We ran DFT-LDA on an Os substitutional on Ir in IrTaSi (F-43m, no. 216) (1/16 substitution) and found that its computed maximum gap around the Fermi energy is 0.545 eV and its computed E_LUMO − E_HOMO is 0.000 eV.
We ran GGA-PBEsol on a (110) slab of PtLaAs (thickness ≈ 7 Å, indices referred to the ordered cell) and found that its mean density of states in a window of roughly ±0.2 eV centred on E_F is 0.414 states/eV per atom.